Simulation summary

Task: estimate the DFT (PBEsol) result for MnP-type NiGe(0 1 0) surface (film 3.5 angstroms in thickness).
Answer: workfunction 4.90 eV

Task: estimate the DFT (PBE) result for a (10-10) slab of MoP (slab thickness of about 14 Å).
Answer: workfunction 4.78 eV